DFT results

a mean-field microkinetic model on optB88-vdW//rev-vdW-DF2 (worse than guessing on published processes) gives Mo deposition on an Mo(110) substrate by thermal ALD with sequential exposures to Mo(C$_6$H$_6$)(CO)$_3$ and then H$_2$O$_2$ (doses: 10 Pa for 2 s then 100 Pa for 10 s, with 5 s purges) (remark: this model missed its lab check; the model has no sink for the precursor's carbon, so any that stays limits growth; saturation is unsure, as dense layers rebuild the surface; unlimited, CVD-like growth from an endless supply of gas, with solid C favoured; the precursor alone deposits more if its residues can form a compound) a net Mo gain per ALD cycle at a substrate temperature of 400 °C of 37 atoms/nm².
a mean-field microkinetic model on RPBE//rev-vdW-DF2 (worse than guessing on published processes) gives thermal ALD of MoSi2 on Si-terminated tetragonal MoSi2(112) from MoO2Cl2, then SiH3N(CH3)2 (doses: 10 Pa for 2 s then 100 Pa for 10 s, with 5 s purges) (remark: this model missed its lab check; some by-products' volatility is assumed; saturation is unsure, as dense layers rebuild the surface; no growth of MoSi2, with solid SiO2 favoured; that may be false, as this functional puts deposition too far uphill; not yet steady) a net Mo gain per ALD cycle at a substrate temperature of 400 °C of 0.022 atoms/nm² and a net Si gain per ALD cycle at a substrate temperature of 400 °C of 0.030 atoms/nm².
a mean-field microkinetic model on rev-vdW-DF2 (worse than guessing on published processes) gives thermal atomic layer deposition of Mo$_3$Si from MoF$_6$, followed by SiCl$_4$ and then H$_2$, on the Si-terminated Mo$_3$Si(110) surface (doses: 10 Pa for 2 s then 100 Pa for 10 s then 100 Pa for 10 s, with 5 s purges) (remark: this model missed its lab check; saturation is unsure, as dense layers rebuild the surface; no growth of Mo3Si; that may be false, as this functional puts deposition too far uphill) a net Mo gain per ALD cycle at a substrate temperature of 200 °C of 0.00 atoms/nm² and a net Si gain per ALD cycle at a substrate temperature of 200 °C of 0.00 atoms/nm².